DFT results

At the r2SCAN+rVV10 on rescaled r2SCAN geometries level, B trapped at a vacancy of Ti in Ti2N in P42/mnm (remark: not checked against measurements) shows a base-10 logarithm of the number of vacancies per host atom needed to bind half of the boron atoms at 100 °C of -4.3, a base-10 logarithm of the number of vacancies per host atom needed to bind half of the boron atoms at 400 °C of -2.4 and a base-10 logarithm of the number of vacancies per host atom needed to bind half of the boron atoms at 800 °C of -1.5.